Simulation summary

Task: estimate the PBEsol result for Sc5PdNi4 in P4/mmm, no. 123.
Answer: bulk modulus K 120 GPa

Q: What does r2SCAN give for K2MnCl4Br2 in I4/mmm?
A: The formation energy is -1.6 eV atom⁻¹.

Task: estimate the r2SCAN result for Au3Sn2 in Fdd2, no. 43.
Answer: lattice parameter a 8.680 Å, cell parameter along the b axis 14.05 Å, c lattice constant 6.940 Å, mass density 13.00 g/cm³, average nearest-neighbor distance ⟨d_NN⟩ 2.826 Å and shortest interatomic distance 2.824 Å

Task: estimate the PBEsol result for Sb4SiS8 in F-43m.
Answer: directionally averaged hole effective mass (harmonic mean) 0.630 m_0, Hill-averaged shear modulus G_H 6.47 GPa, polycrystalline Young's modulus (Hill) 18.45 GPa, single-crystal elastic constant C11 55.63 GPa, single-crystal elastic constant C12 34.55 GPa and single-crystal elastic constant C44 4.61 GPa

Task: estimate the PET-OMat-S (machine-learned potential) result for Ag8Zn2Ga in C2/m.
Answer: bulk modulus K 84 GPa

Task: estimate the HSE12 result for Sr at the La position (SrLa) (site 2 of 2) in La2YScO6 in R3, no. 146 (1 in 6).
Answer: computed maximum gap around the Fermi energy 5.411 eV, computed gap between the highest occupied and lowest unoccupied levels 0.168 eV, M_tot per cell 1 μ_B and largest local magnetic moment (spin contribution) 0.264 μ_B

Task: estimate the TM result for the (100) face of TaRuRhGa in I-4m2, no. 119 (10.3 Å film).
Answer: electronic DOS in a window of about ±0.2 eV centered on the Fermi energy 0.676 states/eV per atom

Q: What does HISS give for cubic NaO3Cl?
A: The computed VBM–CBM gap is 8.6 eV.